First-principles data

Within PBEsol, Rb2ZnGeSe4 (P42/mcm) is found to have a formation energy from the elements of -0.7 eV per atom.

BaMnS2O8 (R-3) was studied in MACE-MPA-0 (machine-learned potential), where its C44 equals 32.61 GPa, its Voigt-Reuss-Hill Poisson ratio ν_VRH equals 0.258, its polycrystalline longitudinal elastic wave velocity v_l equals 4.756 km/s, its polycrystalline transverse sound velocity equals 2.717 km/s and its θ_D from the mean sound velocity equals 374.5 K.

Within PBEsol, RuNi3Cu4 (Cmm2) (+1.12% shear strain between [010] and [100]) is found to have a net magnetization of 0.1 Bohr magnetons per atom.

Ag3Sn (Fm-3m) was studied in SevenNet-l3i5 (machine-learned potential), where its C11 equals 68.91 GPa, its C12 equals 82.45 GPa and its C44 equals 21.13 GPa.

Ca2FeBiO6 (C2/m) was studied in r2SCAN (remark: not the ground state), where its net magnetization equals 0.5 Bohr magnetons per atom.

La2MnO4 (I4/mmm) was studied in r2SCAN-L, where its D(E) averaged from about 0.4 eV below to about 0.4 eV above E_F equals 0.308 states/eV per atom, its DOS spin polarization near E_F equals -50.95 % and its maximum spin magnetic moment on a single atom equals 3.385 μB.

SrTiSb2O8 (C2/c) was studied in r2SCAN, where its atomic volume equals 15 Å³/atom.

Zr4ZnCdN (P-1) was studied in HSE06, where its formation energy from the elements equals -0.7 eV per atom.

Within r2SCAN, cubic double perovskite Ba2BiTaO6 (at 5 GPa) is found to have an electron effective mass of 0.84 mₑ.

RbCaVI2Cl4 (C2) (spins alternating (110) planes) was studied in WC, where its net magnetization equals 0.0 Bohr magnetons per atom.

Within vdW-DF2, ordered HfTa0.5Nb0.5S4 (P3m1) is found to have a formation energy from the elements of -1.4 eV per atom.

Within rVV10, C4H2N2Se4 (P21/c) (at 4.5 GPa) is found to have a calculated density of 4.069 g cm⁻³, a mean distance to the closest neighbouring atom of 1.425 Å and an average distance from the Se site to its first coordination shell of 1.869 Å.